compound & system & method & remark & Ti 2p3/2 CLS relative to Ti coordinated to 4 Cl in an isolated TiCl4 molecule [eV] \\
\hline
hexagonal La2O3(0001) hydroxylated to 10.0 OH groups/nm² & Ti atom (in Cl3Ti; bonded to 3 Cl, and to 3 O of the surface) of the adsorbed product of the step O-H* + TiCl4 → O-TiCl3* + HCl, surface coverage 0.83 nm⁻² & PBEsol ΔSCF on r²SCAN+rVV10 geometries & not checked against measurements; one of several forms of this termination; the surface is metastable, as it has a lower form; the product may have lower forms; a little less sure, as it converged slowly; less sure for a transition metal in a compound & -3.74 \\